First-principles data

crystal; case; theory; remark; result
bare monoclinic ZrO2(-111); "surface Zr atom (bonded to 6 O, and to N of the adsorbate; 1.0 Å below the adsorbate-free surface's top heavy atom; one of 3 alike) beside the adsorbed product of the step Hf(NEtMe)4 → Hf(NEtMe)3* + NEtMe*, coverage 0.75 per nm²"; PBEsol ΔSCF on r2SCAN+rVV10 geometries; "its lab check passed, but had no case like this; the product may have lower forms; less sure for a transition metal in a compound"; core-level Zr 3d5/2 binding-energy shift (relative to the substrate's own line) -0.10 eV
clean Si(100)-p(2×2) surface with asymmetric dimers; "Zr atom (in Cl2Zr; bonded to 2 Cl, and to 3 Si of the surface) of reacted ZrCl4 (split into Cl2Zr (on Si) and 2 × Cl (on Si)), at a coverage of 0.85/nm²"; PBEsol ΔSCF on r2SCAN+rVV10 geometries; "not checked against measurements; other products may be lower; less sure, as electrons probably drifted into a level that the hole pulls down; less sure for a transition metal in a compound"; core-level Zr 3d5/2 binding-energy shift (relative to Zr bonded to 4 Cl in gaseous ZrCl4) -3.57 eV
(-111)-oriented monoclinic HfO2 after surface hydroxylation (2.3 × 10¹⁴ terminal and 2.3 × 10¹⁴ bridging OH groups/cm²); "Zr atom (in Cl3Zr; bonded to 3 Cl, and to 3 O of the surface) of the adsorbed product of the step O-H* + ZrCl4 → O-ZrCl3* + HCl, at a coverage of 0.76/nm²"; r2SCAN ΔSCF on r2SCAN+rVV10 geometries; "not checked against measurements; the product may have lower forms; less sure for a transition metal in a compound"; "core-level Zr 3d5/2 binding-energy shift (relative to Zr bonded to 4 Cl in gaseous ZrCl4) -2.13 eV; initial-state part of the Zr 3d5/2 shift (relative to Zr bonded to 4 Cl in gaseous ZrCl4) -0.96 eV; final-state (screening) part of the Zr 3d5/2 shift (relative to Zr bonded to 4 Cl in gaseous ZrCl4) -1.17 eV"
bare NiSi(010), in the setting Pnma, whose b is the shortest axis; Zr atom (bonded to 4 Cl, and to 2 Si and 3 Ni of the surface) of intact adsorbed ZrCl4, coverage 0.89 per nm²; PBEsol ΔSCF on r2SCAN+rVV10 geometries; "not checked against measurements; the thin slab distorts; the surface is metastable, as it has a lower form; a bond of the surface opens; less sure for a transition metal in a compound"; core-level Zr 3d5/2 binding-energy shift (relative to Zr bonded to 4 Cl in gaseous ZrCl4, after adding the adsorbate-free surface's work function) -3.69 eV
bare CoSi2(111), ending in a Si-Co-Si trilayer; "Zr atom (in Cl3Zr; bonded to 3 Cl, and to 4 Si and 3 Co of the surface) of reacted ZrCl4 (split into Cl3Zr (on Co and Si) and Cl (on Co and Si)), coverage 0.91 per nm²"; RPBE ΔSCF on r2SCAN+rVV10 geometries; "not checked against measurements; other products may be lower; less sure for a transition metal in a compound"; core-level Zr 3d5/2 binding-energy shift (relative to Zr bonded to 4 Cl in gaseous ZrCl4, after adding the adsorbate-free surface's work function) -3.81 eV
gaseous dichlorobis(cyclopentadienyl)zirconium (ZrCp2Cl2); Zr atom (bonded to 2 Cl and 10 C), molecule in vacuo; r2SCAN ΔSCF on r2SCAN+rVV10 geometries; "its lab check passed, but lacked some of these elements; less sure for a transition metal in a compound"; "core-level Zr 3d5/2 binding-energy shift (relative to Zr bonded to 4 Cl in gaseous ZrCl4) -2.21 eV; initial-state part of the Zr 3d5/2 shift (relative to Zr bonded to 4 Cl in gaseous ZrCl4) -1.55 eV; final-state (screening) part of the Zr 3d5/2 shift (relative to Zr bonded to 4 Cl in gaseous ZrCl4) -0.66 eV"